Hf₄STe₉Zr (space group Cm)
functional: OFR2
density of states within about 0.4 eV of the Fermi level: 0.234 states/eV per atom

CaCl₆CsSb (space group P312)
functional: TASK
mean electron mass: 2.19 electron masses

CoFe₃Mn₂ (space group C2/m), biaxially strained by -0.8% in the (001) plane
functional: CHGNet 0.3.0 (machine-learned potential)
energy relative to the unstrained cell: 0.969 meV/atom
mean in-plane stress, positive in tension: -1.936 GPa

Co₂NbPb (space group Fm3̄m)
functional: MACE-MPA-0 (machine-learned potential)
longitudinal speed of sound in a polycrystal: 4.281 km/s
transverse speed of sound in a polycrystal: 1.635 km/s
elastic Debye temperature: 221.7 K

N₂TeZr₂ (space group Immm)
functional: DFT-r2SCAN
volume: 19.7 Å³ per atom

C₃Cu₂S₃ (space group P1̄), P = 12 GPa
functional: DFT-r2SCAN
volume: 12.0 Å³ per atom

Lu₂N₂P (space group I4/mmm)
functional: DFT-r2SCAN
volume: 15.8 Å³ per atom

CuPt₃Sn₄Sr₂ (space group P4̄m2)
functional: DFT-PBEsol
density of states within about 0.2 eV of the Fermi level: 0.432 states/eV per atom

BaCdPd₂ (space group Pmmn)
functional: AM05
remark: doubtful: it includes the strain energy of another functional's geometry
energy of formation: -0.44 eV per atom

Ru4CuAl5 (space group P4/mmm)
functional: MACE-MPA-0 (machine-learned potential)
volume: 13.5 Å³ per atom

C3H9Br2ISe (space group C2/c)
functional: DFT-PBEsol
remark: doubtful
hole mass (harmonic mean over directions): 3.791 m_e

Sc6CuTeSe (space group P-62c)
functional: DFT (LDA)
remark: doubtful: it includes the strain energy of another functional's geometry
energy relative to the P-6 order: 6.891 meV/atom

Cu₃O₂PbSe₂ (space group Fmm2)
functional: DFT-r2SCAN
density of states within about 0.2 eV of the Fermi level: 0.301 states/eV per atom

gray arsenic (space group R3̄m), biaxially strained by +2.4% in the (0001) plane
functional: rev-vdW-DF2
remark: without LO-TO splitting
top optical phonon: 222 cm⁻¹
expt.: unstrained As (R-3m): highest zone-centre phonon = 257 cm⁻¹ (A1g mode, crystalline As, Raman spectroscopy)

Co₄Mo₂NbTa (space group P4̄m2), biaxially strained by +1.5% in the (001) plane
functional: OFR2
theoretical band gap: 0.00 eV

ordered IrIn₀.₂Al₀.₈ (space group P4/mmm)
functional: DFT-HSE06
lowest optical phonon at the zone centre (negative if imaginary): 49.77 cm⁻¹

ordered WSe₁.₂₅Te₀.₇₅ (space group P3m1), biaxially strained by +2% in the (0001) plane
functional: PET-OMat-S+D3(BJ) (machine-learned potential)
volume: 22.2 Å³ per atom

Br₂Cl₄Rb₂Se (space group I4/mmm)
functional: DFT-r2SCAN
hole mass (harmonic mean over directions): 1.521 m_e

CaGa₂Te₄ (space group P4̄2m)
functional: DFT-PBEsol
extinction coefficient at 193 nm: 2.163

Ti9Al3C2N (space group P-3m1), -1.2% biaxial strain in the (10-10) plane
functional: DFT-PBEsol
volume: 13.8 Å³ per atom

La₉Ni₂Sn₃ (space group P3̄m1)
functional: PET-OMat-S (machine-learned potential)
lowest optical phonon at the zone centre (negative if imaginary): 15.44 cm⁻¹

Au4CoSn2S7 (space group C2)
functional: optB86b-vdW
remark: not the ground state
largest spin moment on one atom: 2.199 μB

GeSeSnTe (space group R3̄m), R3̄m ordering, 38% unlike pairs
functional: DFT-r2SCAN
energy relative to the R-3m order with 25% unlike pairs: 0.019 meV/atom

CoCr₆Ni (space group P6̄m2)
functional: PET-OMat-S (machine-learned potential)
lowest optical phonon at the zone centre (negative if imaginary): -88.41 cm⁻¹